| formula | symmetry | case | method | remark | average DOS within approximately ±0.4 eV of the Fermi level [states/eV per atom] |
|---|---|---|---|---|---|
| Ti-Cu-Al compound Ti$_4$CuAl | P4/mmm | $\mathrm{V_{Cu}}^{0}$ defect, 24-atom host supercell | PBEsol | doubtful: the average over energy may be far from the value at the Fermi level itself, and can even change the other way | 0.981 |